Computed values

Task: estimate the LDA result for a neutral Y vacancy in YAlGe (I4/mmm) (30-atom cell).
Answer: DOS within ~0.4 eV of E_F 0.411 states/eV per atom

Q: What does GGA-PBEsol give for Na4Zn2FeCuF12 (Cm)?
A: The mean atomic volume is 11.6 Å³ per atom.

Q: What does MS1 give for nickel silicide (NiSi) (Pmmn, #59)?
A: The DOS within ~0.4 eV of E_F is 0.260 states/eV per atom.

Q: What does HSE06 give for the Rb5Cl4I (1 0 0) surface (C2/m, #12) (6.8 Å slab)?
A: The surface formation energy is 0.29 J m-2.

Task: estimate the HSE06 result for Bi_Cd in sodium thallium cadmium telluride (NaTlCdTe2) (C2/m, #12) (substituted fraction x = 1/6).
Answer: calculated widest DOS gap near the Fermi level E_F 0.770 eV and calculated energy gap between occupied and unoccupied states 0.000 eV

Q: What does r2SCAN-L give for Hg_Ga in gallium manganese tungsten oxide (Ga2MnWO8) (Cmmm, #65) (substituted fraction x = 1/8) (remark: doubtful)?
A: The total spin magnetic moment of the cell is 11 μ_B.

Q: What does PBEsol+DMFT give for indium titanium zinc nitride (In2TiZnN) (P4/mmm, #123)?
A: The largest long-lived d-shell local moment in the paramagnetic state is 0.344 μ_B, the largest instantaneous d-electron local moment is 1.630 μ_B and the quasi-particle mass in units of the bare band mass is 1.269.

Q: What does GGA-PBEsol give for the In-Sc-Ag-Pd compound In4Sc2Ag5Pd (I4mm, #107)?
A: The mean atomic volume is 19.2 Å³ per atom.